Computed values

[rVV10] C₁₂Cl₈N₄O₂ [C2/m, No. 12]: hole effective mass (harmonic mean over directions) = 1.892 m0
[GGA-PBEsol] gallium aluminum nitride GaAl₄N₅ [I4/m, No. 87], -1.5% uniaxial strain along [100]: hole effective mass (harmonic mean over directions) = 0.606 m0, energy relative to the unstrained structure = 2.427 meV/atom, tension-positive uniaxial stress = -6.100 GPa